* Nb3VS8 [R-3m, rhombohedral]: r2SCAN+rVV10 calculated monolayer band gap 0.00 eV
* In2HfF6 [C2/m]: HSE06 calculated monolayer band gap 4.53 eV